When the gas-phase reaction Al(iPr-amd)(CH3)2 → Al(CH3)3 + CH3CH(CH3)NCNCH(CH3)CH3 (iPr-amd: N,N'-diisopropylacetamidinate) is calculated with CCSD(T)//PBE0-D3(BJ) (remark: the same calculation in ωB97M-V missed its lab check on main-group barriers; the saddle lies below the separated products; a bond opens before this saddle, over an unknown barrier), the activation enthalpy at 298 K (one step) is 252.2 kJ/mol. When the gas-phase ion-pair formation e⁻ + SF3Br → SF2Br⁺ + F⁻ + e⁻ is calculated with CCSD(T)//ωB97X-D3(BJ) (remark: not checked against measurements), the thermochemical threshold energy at 0 K is 8.35 eV. We ran RPBE//rev-vdW-DF2 on the reaction MoO2* → MoO* + O* on Si-terminated tetragonal MoSi2(112) precovered with 16.9 Si per nm² (1.24 nm² cell) (remark: the surface itself rearranges; the layer rearranges into a lower form than its reference; the layer has a lower arrangement that the search missed; the barrier may be far too high, as the path may not begin at the reactant's lowest pose; counts from the reactant's rearranged layer; no saddle was found on the path) and found that its energy of the proposed path's top above the adsorbed reactant is 1.33 eV and its energy of the proposed path's top above the separately adsorbed products is 1.59 eV. When the ligand transfer F* + Hacac → acac* + HF, which hands acac to a top Al atom (originally bonded to 3 O and 3 F) on fluorinated α-Al₂O₃ (0001) surface with an F coverage of 15.3 nm⁻² (1.37 nm² cell) is calculated with rev-vdW-DF2//r²SCAN+rVV10 (remark: r2SCAN+rVV10 missed its lab check on barriers; a higher saddle may lie on the way; a lower path may exist; a surface atom is also pulled from its site; the saddle may be that of another motion), the activation barrier (from the adsorbed state) is 1.91 eV, the transition-state energy (relative to the separated reactants) is 1.51 eV and the reverse barrier (from the adsorbed products) is 0.02 eV. When an In atom (neighbours O at 2.10, 2.10, 2.12, 2.18 and 2.25 Å; H at 2.44 Å; nearest metal Ga at 3.25 Å; 2.44 Å from the defect) at interstitial H (charge 0; as H on metal; nearest metals Zn at 1.8 Å, In at 2.4 Å, Ga at 2.7 Å, In at 3.0 Å and Ga at 3.1 Å) in amorphous mixed oxide of indium, gallium and zinc in the atomic proportions 10:1:1 is calculated with LAK on r²SCAN geometries (remark: a learned potential made the glass; the isotropic part lacks core polarization; this form is never the stable one in HSE06), the isotropic ¹¹⁵In hyperfine coupling is -109 MHz, the principal ¹¹⁵In hyperfine value (smallest in size) is -104 MHz, the principal ¹¹⁵In hyperfine value (middle in size) is -109 MHz and the principal ¹¹⁵In hyperfine value (largest in size) is -114 MHz. When an In atom (with a share of the trapped electrons; neighbours O at 2.11, 2.25, 2.34 and 2.50 Å; nearest metal In at 3.25 Å; 2.19 Å from the defect) at an O vacancy (charge 0; the missing O was bonded to 1 In, 1 Ga and 1 Zn; nearest metals Zn at 2.2 Å, In at 2.2 Å, Ga at 2.6 Å, Zn at 3.2 Å and Zn at 3.3 Å) in InGaZnO₄ in a low-density amorphous state at 5.53 g/cm³ is calculated with HSE06 on r²SCAN geometries (remark: such values missed their lab check, which had only other elements; a learned potential made the glass; it may ionize in a larger cell), the quadrupole coupling C_Q of ¹¹⁵In is -299 MHz and the field-gradient asymmetry η is 0.35. We ran transition-state theory on HSE06-D3(BJ)//r²SCAN+rVV10 on MoOF4 adsorbed on Si(100)-(2×1), with one H on each dimer atom (1.18 nm² cell) (remark: not checked against measurements; an electron probably moves on adsorption) and found that its Arrhenius activation energy of molecular desorption (250 °C) is 0.44 eV, its log10 of the rate constant of molecular desorption in s⁻¹ (150 °C) is 11.0, its log10 of the rate constant of molecular desorption in s⁻¹ (250 °C) is 12.0, its log10 of the rate constant of molecular desorption in s⁻¹ (350 °C) is 12.7 and its log10 of the rate constant of molecular desorption in s⁻¹ (450 °C) is 13.1. When interstitial C in wurtzite AlN (P63mc) (net spin 1 μB at charge +1 and 2 μB at charge 0) is calculated with HISS (remark: the spin is unsure; such values missed their lab check), the emission width at 0 K (electron capture at charge +1) is 0.61 eV and the emission width at 0 K (hole capture at charge 0) is 0.70 eV. We ran r²SCAN on r²SCAN+rVV10 geometries on a C atom (bonded to H and 2 C, and to O of the surface) of intact adsorbed aniline on Ir(111), with a quarter layer of O in fcc hollows (2×2) (coverage 0.98 per nm²) (remark: a bond of the surface opens) and found that its Bader charge of C (ground state) is 0.66 e, its Bader charge of C (with the core hole, counting its charge) is -0.52 e and its adsorbate's gain of Bader electrons with the core hole (which overstates the charge transfer) is 1.15. We ran PBE0-D3(BJ)/SMD//B3LYP-D4 on H₃PO₄ attack on a GeH₂(OH)-SGeH₃ cluster representing GeS₂ with Ge–S bond rupture in aqueous medium (3 further explicit waters, etchant at 1 mol/L, direct path with no adduct) (remark: this method missed its lab check) and found that its Gibbs energy barrier at 25 °C (largest rise from the reactants or any minimum reached first) is 76.6 kJ/mol and its log10 of the Eyring rate per bond in s⁻¹ (25 °C, 1 mol/L of etchant) is -0.6. We ran harmonic transition-state theory on RPBE//rev-vdW-DF2 on the reaction Ru(tmm)(CO)* → Ru(tmm)* + CO* on Ru(0001) (tmm: trimethylenemethane) and found that its log10 of the forward rate constant in s⁻¹ (200 °C) is 7.9, its log10 of the forward rate constant in s⁻¹ (300 °C) is 8.8, its log10 of the forward rate constant in s⁻¹ (400 °C) is 9.4 and its log10 of the backward rate constant in s⁻¹ (300 °C, per site at unit coverages) is 9.8. We ran HSE06 ΔSCF on r²SCAN+rVV10 geometries on a C atom (in a molecule with no bond to the surface; bonded to H and 2 C) of intact adsorbed acetylacetone (enol) on low-cristobalite SiO₂ (101) facet carrying trimethylsilyloxy groups at 2.4/nm² and OH at 2.4/nm² (coverage 0.61 per nm²) (remark: its lab check passed, but had no case like this; one of several forms of this termination; at best metastable, as a reacted form is lower) and found that its core-level C 1s binding energy (from the vacuum level of the adsorbate-free surface, calibrated to one measured line) is 289.83 eV. We ran r²SCAN ΔSCF on r²SCAN+rVV10 geometries on a Hf atom (in C6H17HfN2O; bonded to 2 N and O, and to 2 O of the surface) of the adsorbed product of the step O-Hf(NEtMe)3* + H2O → O-Hf(NEtMe)2(OH)* + HNEtMe (earlier: Hf(NEtMe)4 binds at O-H and loses NEtMe as HNEtMe) on hydroxylated monoclinic HfO2(-111), with 2.3 terminal OH and 2.3 bridging OH per nm² (coverage 0.76 per nm²) (remark: its lab check passed, but had no case like this; its calibration, in a metal, may not carry over; the product may have lower forms; less sure for a transition metal in a compound) and found that its core-level Hf 4f7/2 binding energy (from the vacuum level of the adsorbate-free surface, calibrated to one measured line) is 20.81 eV. When the gas-phase silylation YCl3 + SiH4 → Y(SiH3)Cl2 + HCl is calculated with r²SCAN-D4//ωB97X-D3(BJ) (remark: not checked against measurements; the saddle lies below the separated products), the activation enthalpy at 298 K (from separated reactants, singlet path) is 149.0 kJ/mol. We ran r²SCAN-D4//ωB97X-D3(BJ) on the gas-phase dissociative electron attachment e⁻ + NHF → NF⁻ + H (remark: not checked against measurements) and found that its thermochemical threshold energy at 0 K is 2.97 eV. When a wurtzite-phase Al₀.₆₇Sc₀.₃₃N(0001) capacitor with RuO₂-terminated SrRuO₃(001) top and bottom electrodes shorted together (8 cation planes thick, ordered alloy with zigzag chains of the rarer cation, cubic perovskite SrRuO3 strained to fit the film, single domain) is calculated with r²SCAN+rVV10 (remark: not checked against measurements; the electrode is strained by up to 6.2%; an electrode reconstructed; an interface reacted; a band edge is near the Fermi level in r2SCAN+rVV10, so carriers may spill into the film), the out-of-plane polarization in the film's middle as a share of the bulk's is 89 %.